{"compound": "amorphous In-Ga-Zn-O (In:Ga:Zn = 1:2:1)", "system": "O atom (bonded to 2 In, 1 Ga and 1 Zn; 3.54 Å from the defect) at interstitial H (charge -1; as H on metal; nearest metals Ga at 1.6 Å, Ga at 2.7 Å, Zn at 2.7 Å, Zn at 3.0 Å and Zn at 3.3 Å)", "method": "DFT (r2SCAN)", "remark": "not checked against measurements; a learned potential made the glass; usually not the lowest form at this charge; without the cell's charged background, about 0.2 eV higher per unit of positive charge; with the core hole its sign may differ", "initial-state oxygen 1s core-electron binding energy minus its mean value in the film without defects [eV]": -0.23, "O 1s binding energy shift in the initial-state approximation, relative to the same atom without the defect [eV]": -0.10}
{"compound": "amorphous In-Zn oxide (In:Zn = 1:2)", "system": "O atom (bonded to 1 In and 3 Zn; 3.10 Å from the defect) at an O vacancy holding two H (charge +2; as one H on metal and a hydroxyl; the missing O was bonded to 2 In and 1 Zn; nearest metals Zn at 1.9 Å, In at 2.0 Å, In at 2.0 Å, In at 3.2 Å and Zn at 3.9 Å)", "method": "DFT (r2SCAN)", "remark": "not checked against measurements; a learned potential made the glass; without the cell's charged background, about 0.2 eV higher per unit of positive charge; with the core hole its sign may differ", "initial-state oxygen 1s core-electron binding energy minus its mean value in the film without defects [eV]": 0.39, "O 1s binding energy shift in the initial-state approximation, relative to the same atom without the defect [eV]": 0.11}
{"compound": "amorphous In-Ga-Zn-O (In:Ga:Zn = 1:3:6)", "system": "O atom (bonded to 2 Ga and 1 Zn; to 2 Ga and 2 Zn without the defect; 3.09 Å from the defect) at interstitial H (charge -1; as H on metal; nearest metals Zn at 1.6 Å, Zn at 1.8 Å, Ga at 2.5 Å, Zn at 3.1 Å and Zn at 3.3 Å)", "method": "DFT (r2SCAN)", "remark": "not checked against measurements; a learned potential made the glass; usually not the lowest form at this charge; without the cell's charged background, about 0.2 eV higher per unit of positive charge; with the core hole its sign may differ", "initial-state oxygen 1s core-electron binding energy minus its mean value in the film without defects [eV]": -0.09, "O 1s binding energy shift in the initial-state approximation, relative to the same atom without the defect [eV]": -0.12}
{"compound": "amorphous In-Ga mixed oxide with a molar In-to-Ga ratio of 2:1", "system": "O atom (bonded to 3 In; to 4 In without the defect; 2.52 Å from the defect) at interstitial H (charge -1; as H on metal; nearest metals Ga at 1.6 Å, In at 2.5 Å, In at 2.8 Å, In at 3.0 Å and Ga at 3.2 Å)", "method": "DFT (r2SCAN)", "remark": "not checked against measurements; a learned potential made the glass; usually not the lowest form at this charge; without the cell's charged background, about 0.2 eV higher per unit of positive charge; with the core hole its sign may differ", "initial-state oxygen 1s core-electron binding energy minus its mean value in the film without defects [eV]": -0.34, "O 1s binding energy shift in the initial-state approximation, relative to the same atom without the defect [eV]": -0.32}
{"compound": "amorphous In-Ga mixed oxide with a molar In-to-Ga ratio of 1:1", "system": "O atom (bonded to 3 Ga; 3.75 Å from the defect) at interstitial H (charge -1; as a hydroxyl; nearest metals Ga at 2.3 Å, In at 2.6 Å, In at 2.7 Å, Ga at 2.7 Å and Ga at 2.7 Å)", "method": "DFT (r2SCAN)", "remark": "not checked against measurements; a learned potential made the glass; metals trap two of the electrons, and in HSE06 such forms are almost never as stable as charge +1; includes a lasting rearrangement of the glass; without the cell's charged background, about 0.2 eV higher per unit of positive charge; with the core hole its sign may differ", "initial-state oxygen 1s core-electron binding energy minus its mean value in the film without defects [eV]": -0.16, "O 1s binding energy shift in the initial-state approximation, relative to the same atom without the defect [eV]": 0.03}
{"compound": "amorphous Ga-Zn mixed oxide with a molar Ga-to-Zn ratio of 5:1", "system": "O atom (bonded to 3 Ga; 3.06 Å from the defect) at interstitial H (charge +1; as a hydroxyl; nearest metals Ga at 2.5 Å, Ga at 2.6 Å, Ga at 3.1 Å, Ga at 3.4 Å and Ga at 3.5 Å)", "method": "DFT (r2SCAN)", "remark": "not checked against measurements; a learned potential made the glass; without the cell's charged background, about 0.2 eV higher per unit of positive charge; with the core hole its sign may differ", "initial-state oxygen 1s core-electron binding energy minus its mean value in the film without defects [eV]": 0.03, "O 1s binding energy shift in the initial-state approximation, relative to the same atom without the defect [eV]": 0.22}
{"compound": "amorphous Ga-Zn mixed oxide with a molar Ga-to-Zn ratio of 2:1", "system": "O atom (bonded to 2 Ga and 1 Zn; 2.95 Å from the defect) at an O vacancy (charge +2; the missing O was bonded to 3 Ga; nearest metals Ga at 2.5 Å, Ga at 3.3 Å, Zn at 3.3 Å, Zn at 3.4 Å and Ga at 3.5 Å)", "method": "DFT (r2SCAN)", "remark": "not checked against measurements; a learned potential made the glass; includes a lasting rearrangement of the glass; without the cell's charged background, about 0.2 eV higher per unit of positive charge; with the core hole its sign may differ", "initial-state oxygen 1s core-electron binding energy minus its mean value in the film without defects [eV]": -0.02, "O 1s binding energy shift in the initial-state approximation, relative to the same atom without the defect [eV]": -0.08}
{"compound": "amorphous In-Ga-Zn-O (In:Ga:Zn = 1:1:2)", "system": "O atom (bonded to 1 In and 3 Zn; 3.57 Å from the defect) at an O vacancy with one H 2.4 Å away (charge -1; as H on metal; the missing O was bonded to 1 In, 1 Ga and 2 Zn; the metals nearest to the vacant site are Zn at 1.5 Å, Zn at 1.6 Å, In at 2.0 Å, Ga at 3.0 Å and Ga at 3.6 Å)", "method": "DFT (r2SCAN)", "remark": "not checked against measurements; a learned potential made the glass; it may ionize in a larger cell; metals trap two of the electrons, and in HSE06 such forms are almost never as stable as charge +1; includes a lasting rearrangement of the glass; without the cell's charged background, about 0.2 eV higher per unit of positive charge; with the core hole its sign may differ", "initial-state oxygen 1s core-electron binding energy minus its mean value in the film without defects [eV]": 0.07, "O 1s binding energy shift in the initial-state approximation, relative to the same atom without the defect [eV]": -0.05}
{"compound": "amorphous Ga-Zn oxide (Ga:Zn = 1:1)", "system": "O atom (bonded to 2 Ga and 2 Zn; 2.88 Å from the defect) at an O vacancy (charge 0; the missing O was bonded to 2 Ga and 1 Zn; nearest metals Ga at 1.5 Å, Ga at 1.7 Å, Zn at 2.5 Å, Ga at 3.5 Å and Ga at 3.8 Å)", "method": "DFT (r2SCAN)", "remark": "not checked against measurements; a learned potential made the glass; with the core hole its sign may differ", "initial-state oxygen 1s core-electron binding energy minus its mean value in the film without defects [eV]": 0.18, "O 1s binding energy shift in the initial-state approximation, relative to the same atom without the defect [eV]": 0.14}
{"compound": "amorphous In-Zn mixed oxide with a molar In-to-Zn ratio of 2:1", "system": "O atom (bonded to 2 In and 1 Zn; to 2 In and 2 Zn without the defect; 2.38 Å from the defect) at an O vacancy (charge 0; the missing O was bonded to 3 In and 1 Zn; nearest metals In at 1.6 Å, Zn at 1.8 Å, In at 2.0 Å, In at 2.9 Å and In at 3.7 Å)", "method": "DFT (r2SCAN)", "remark": "not checked against measurements; a learned potential made the glass; includes a lasting rearrangement of the glass; with the core hole its sign may differ", "initial-state oxygen 1s core-electron binding energy minus its mean value in the film without defects [eV]": -0.02, "O 1s binding energy shift in the initial-state approximation, relative to the same atom without the defect [eV]": -0.03}
{"compound": "amorphous In-Ga-Zn-O (In:Ga:Zn = 5:1:3)", "system": "O atom (bonded to 3 In and 1 Zn; 2.69 Å from the defect) at interstitial H (charge -1; as H on metal; nearest metals Zn at 1.7 Å, In at 1.9 Å, In at 2.7 Å, In at 3.3 Å and Ga at 3.3 Å)", "method": "DFT (r2SCAN)", "remark": "not checked against measurements; a learned potential made the glass; usually not the lowest form at this charge; without the cell's charged background, about 0.2 eV higher per unit of positive charge; with the core hole its sign may differ", "initial-state oxygen 1s core-electron binding energy minus its mean value in the film without defects [eV]": 0.03, "O 1s binding energy shift in the initial-state approximation, relative to the same atom without the defect [eV]": -0.25}
{"compound": "amorphous In-Ga mixed oxide with a molar In-to-Ga ratio of 1:2", "system": "O atom (bonded to 3 In and 1 Ga; 2.97 Å from the defect) at an O vacancy holding two H (charge +2; as one H on metal and a hydroxyl; the missing O was bonded to 1 In and 2 Ga; nearest metals Ga at 1.9 Å, In at 2.2 Å, Ga at 2.5 Å, Ga at 2.8 Å and Ga at 3.6 Å)", "method": "DFT (r2SCAN)", "remark": "not checked against measurements; a learned potential made the glass; without the cell's charged background, about 0.2 eV higher per unit of positive charge; with the core hole its sign may differ", "initial-state oxygen 1s core-electron binding energy minus its mean value in the film without defects [eV]": -0.14, "O 1s binding energy shift in the initial-state approximation, relative to the same atom without the defect [eV]": 0.08}
{"compound": "amorphous In-Zn mixed oxide with a molar In-to-Zn ratio of 5:1", "system": "O atom (bonded to 3 In and 1 Zn; 3.43 Å from the defect) at an O vacancy holding two H (charge 0; as two H on metals; the missing O was bonded to 3 In; nearest metals In at 1.8 Å, In at 2.2 Å, In at 2.3 Å, In at 3.1 Å and In at 3.3 Å)", "method": "DFT (r2SCAN)", "remark": "not checked against measurements; a learned potential made the glass; includes a lasting rearrangement of the glass; with the core hole its sign may differ", "initial-state oxygen 1s core-electron binding energy minus its mean value in the film without defects [eV]": 0.00, "O 1s binding energy shift in the initial-state approximation, relative to the same atom without the defect [eV]": 0.20}
{"compound": "amorphous In-Zn oxide (In:Zn = 1:3)", "system": "O atom (bonded to 1 In and 3 Zn; 3.56 Å from the defect) at an O vacancy (charge +2; the missing O was bonded to 1 In and 3 Zn; nearest metals Zn at 2.1 Å, Zn at 2.1 Å, In at 2.5 Å, Zn at 2.8 Å and In at 3.3 Å)", "method": "DFT (r2SCAN)", "remark": "not checked against measurements; a learned potential made the glass; without the cell's charged background, about 0.2 eV higher per unit of positive charge; with the core hole its sign may differ", "initial-state oxygen 1s core-electron binding energy minus its mean value in the film without defects [eV]": 0.64, "O 1s binding energy shift in the initial-state approximation, relative to the same atom without the defect [eV]": 0.15}
{"compound": "amorphous In2O3 (a-In2O3)", "system": "O atom (bonded to 4 In; 2.87 Å from the defect) at interstitial H (charge -1; as H on metal; nearest metals In at 2.1 Å, In at 2.2 Å, In at 2.4 Å, In at 2.5 Å and In at 3.2 Å)", "method": "DFT (r2SCAN)", "remark": "not checked against measurements; a learned potential made the glass; usually not the lowest form at this charge; includes a lasting rearrangement of the glass; without the cell's charged background, about 0.2 eV higher per unit of positive charge; with the core hole its sign may differ", "initial-state oxygen 1s core-electron binding energy minus its mean value in the film without defects [eV]": -0.06, "O 1s binding energy shift in the initial-state approximation, relative to the same atom without the defect [eV]": 0.11}
{"compound": "amorphous In-Ga mixed oxide with a molar In-to-Ga ratio of 3:1", "system": "O atom (bonded to 3 In; 3.63 Å from the defect) at interstitial H (charge +1; as a hydroxyl; nearest metals In at 2.7 Å, In at 2.7 Å, In at 2.8 Å, In at 2.9 Å and In at 3.0 Å)", "method": "DFT (r2SCAN)", "remark": "not checked against measurements; a learned potential made the glass; includes a lasting rearrangement of the glass; without the cell's charged background, about 0.2 eV higher per unit of positive charge; with the core hole its sign may differ", "initial-state oxygen 1s core-electron binding energy minus its mean value in the film without defects [eV]": -0.10, "O 1s binding energy shift in the initial-state approximation, relative to the same atom without the defect [eV]": -0.06}